Q: What does LAK + Landauer transport give for Sn on the Ni site at the (011) twin boundary in MnP-type NiSi (segregant areal density 1.51 nm^-2) (remark: the same calculation in r2SCAN missed its lab check on pure metals' clean boundaries; may not be converged)?
A: The excess specific resistance relative to the clean boundary is 0 fΩ m², the area-specific resistance is 1.89 fΩ m², the mean electron reflection probability is 51.4 % and the area-normalised Landauer conductance, G/A is 0.2719 ×10¹⁵ S/m².

Q: What does PBEsol (partly with r2SCAN force constants) + T-matrix and Boltzmann transport give for a Se dopant on an O site (Se_{O}) in sapphire (aluminum oxide) (charge state +4, off-site Se (interstitial–vacancy-like), free-carrier scattering neglected, directionally averaged) (remark: the same calculation in r2SCAN missed its lab check on dopants that give free carriers; the defect's scattering is probably a little low)?
A: The phonon thermal conductivity at 300 K and a defect density of 1 × 10¹⁷ cm⁻³ is 36.4 W/m·K, the lattice thermal conductivity (LTC) with 1 × 10^18 defects/cm^3 at T = 300 K is 36.1 W/m·K, the κ_lat(300 K) at a defect concentration of 1×10¹⁹ cm⁻³ is 33.1 W/m·K, the phonon thermal conductivity at 300 K and a defect density of 1 × 10²⁰ cm⁻³ is 21.4 W/m·K and the phonon heat conductivity for 1 × 10²¹ defects per cubic centimeter at 300 K is 9.59 W/m·K.

Q: What does optB88-vdW//rev-vdW-DF2 give for the reaction Ti(N(CH3)2)2Cl2* → Ti(CH3NCH2)(N(CH3)2)Cl2* + H* on Al-terminated γ-TiAl(110) precovered with 5.8 C2H5 per nm² (simulation cell of 1.37 nm² in the surface plane) (remark: the same calculation in rev-vdW-DF2 missed its lab check on clean surfaces' barriers; the surface itself rearranges; may include a further rebuilding of the surface)?
A: The Ea from the adsorbed reactant is 2.02 eV and the ETS relative to the gas-phase reactant is 1.21 eV.

Task: estimate the r2SCAN on HSE06 geometries result for the vacancy-C pair (Va_{P}–C_{P}) in InP (indium phosphide) (charge +1, spin 1/2, about Cs symmetry, nucleus: In with 4 P at 2.55 to 2.58 Å, 4.1 Å from the atom with the most spin) (remark: this charge is never the stable one).
Answer: local spin population from Voronoi analysis 0.008 electrons